Simulation summary

| Compound | System | Functional | Remark | Quadrupole coupling C_Q of ⁷¹Ga [MHz] | Field-gradient asymmetry η |
|---|---|---|---|---|---|
| amorphous InGaZnO4 of low density (4.75 g/cm³) | Ga atom (neighbours O at 1.84, 1.85 and 1.86 Å; H at 1.59 Å; nearest metal Zn at 2.88 Å; 1.59 Å from the defect) at an O vacancy holding one H (charge -1; as H on metal; the missing O was bonded to 1 In and 2 Ga; nearest metals Ga at 1.6 Å, Ga at 1.8 Å, In at 2.3 Å, Zn at 3.2 Å and Zn at 3.2 Å) | HSE06 on r2SCAN geometries | such values missed their lab check; a learned potential made the glass; metals trap two of the electrons, and in HSE06 such forms are almost never as stable as charge +1 | 13.2 | 0.23 |